Computed values

formula & space group & system & theory & remark & result \\
\hline
amorphous mixed oxide of indium, gallium and zinc in the atomic proportions 5:1:6 & - & Zn atom (bonded to 4 O; 2.94 Å from the defect) at interstitial H (charge -1; as a hydroxyl; nearest metals Zn at 2.4 Å, Zn at 2.5 Å, In at 2.5 Å, Zn at 2.5 Å and In at 2.9 Å) & r2SCAN & such values missed their lab check; a learned potential made the glass; metals trap two of the electrons, and in HSE06 such forms are almost never as stable as charge +1; includes a lasting rearrangement of the glass & QCC C_Q for Zn-67 23.4 MHz; quadrupole asymmetry parameter η 0.72 \\
gas-phase dissociation InMe2F → InMe2 + F & - & - & r²SCAN-D4//ωB97X-D3(BJ) & not checked against measurements & bond cleavage energy at 0 K 5.17 eV \\
unimolecular decomposition of BFI$_2$(g) to BFI(g) and I(g) & - & - & r²SCAN-D4//ωB97X-D3(BJ) & not checked against measurements & bond cleavage energy at 0 K 3.29 eV \\
gaseous AsH2(vinyl) & - & - & PBE0-D3(BJ) & - & magnitude of the dipole moment 0.78 D; ε$_{HOMO}$ -7.49 eV; computed HOMO–LUMO gap 7.13 eV; zero-point vibrational energy (ZPVE) 151.6 kJ/mol; standard-state entropy at 298 K 294 J/(mol K); harmonic frequency of the mode with the highest IR intensity 2178 cm^-1 \\
gas-phase dissociative electron attachment e⁻ + Al(MeCp) → Al⁻ + MeCp & - & - & PBE0-D3(BJ)//ωB97X-D3(BJ) & not checked against measurements & thermodynamic threshold energy at 0 K 3.37 eV \\
dissociative ionization of gaseous Co(CO)(NO)(OH2) by electron impact to give Co(NO)(OH2) + CO⁺ + 2 e⁻ & - & - & CCSD(T)//ωB97X-D3(BJ) & not checked against measurements; some of this molecule's thresholds have a large triples correction & thermodynamic threshold energy at 0 K 15.59 eV \\
La,Nb-codoped polar orthorhombic HfO$_2$ (Pca2₁) with 3.12% La and 3.12% Nb on the cation sites & - & at zero stress, single quasirandom Hf$_{30}$LaNbO$_{64}$ supercell without domain walls, tensor axes: 1 long axis, 3 along P (P = 0 in fluorite) & LDA & not checked against measurements & elastic stiffness constant C$_{44}$ 93 GPa; elastic stiffness constant C$_{55}$ 97 GPa; elastic stiffness constant C$_{66}$ 138 GPa \\
Li$_3$Zn$_2$Sn$_4$ & P6$_3$/mmc & r2SCAN-relaxed structure & LAK + Boltzmann transport with a constant mean free path & the same calculation in r2SCAN missed its lab check & initial slope dρ_H/dB of the ordinary Hall resistivity for B ∥ a at 295 K (negative if electron-like) 11.5 ×10⁻¹⁰ m³/C; low-field ordinary Hall coefficient R$_H$ at 295 K for B ∥ c 13.7 ×10⁻¹⁰ m³/C; 295 K ordinary Hall coeff. (low field, avg. over directions, − for electrons, + for holes) 12.2 ×10⁻¹⁰ m³/C \\